Simulation summary

| Crystal | Space group | Theory | Formation energy from the elements [eV per atom] |
|---|---|---|---|
| Pb5C4Ge | Imm2, #44 | DFT (LDA) | 1.3 |
| Mo2SSe2Te | P3m1, #156 | PBE+D3(BJ) | -0.6 |